Calculated properties

We ran HSEsol on ordered Cs₂HgI₀.₈₇₅Br₃Cl₀.₁₂₅ in Cm and found that its calculated band gap E_g is 3.55 eV.
We ran HSE on AgPtAsS₂ in Cmc2₁ and found that its calculated band gap E_g is 0.71 eV.
We ran GW (G₀W₀@r²SCAN) on CdAl₄As₄S in Pmn2₁ (start: r²SCAN) and found that its calculated band gap E_g is 2.65 eV.
We ran HSE on Sr₃Fe₂TeO₉ in C2/m and found that its calculated band gap E_g is 3.97 eV.
We ran r²SCAN on intermetallic Fe₂Co₂In in R3̄m and found that its calculated band gap E_g is 0.00 eV.
We ran HSE on In2GaN3 in Cmc21 and found that its calculated band gap E_g is 1.35 eV.
When InSiTe₃ in P3̄1m is calculated with DD-RSH-CAM with spin-orbit coupling, the calculated band gap E_g is 0.92 eV.
We ran HSE on thallium(III) sulfide (Tl₂S₃) in C2/c and found that its calculated band gap E_g is 1.36 eV.
We ran DD-r²SCANH with spin-orbit coupling on the strontium zinc sulfide Sr₂ZnS₃ in Pnma and found that its calculated band gap E_g is 4.04 eV.
We ran HSE on the silver tin tungsten oxide AgSn₈W₇O₃₂ in P1 and found that its calculated band gap E_g is 1.19 eV.
When Tm2Sn2O7 in Fd-3m is calculated with HSE (remark: 4f levels left out), the calculated band gap E_g is 4.56 eV.
We ran HSE on Ca2Ti3O8 in C2/m and found that its calculated band gap E_g is 4.48 eV.
When HfTi3Ru4 in R-3m is calculated with r²SCAN, the calculated band gap E_g is 0.00 eV.
When the strontium gallium oxide Sr₃Ga₄O₉ in P1̄ is calculated with QSGW, the calculated band gap E_g is 7.14 eV.
We ran HSE on Ba3Hf2Se7 in I4/mmm and found that its calculated band gap E_g is 1.02 eV.
We ran HSE on In₃AsS₂ in Immm and found that its calculated band gap E_g is 0.00 eV.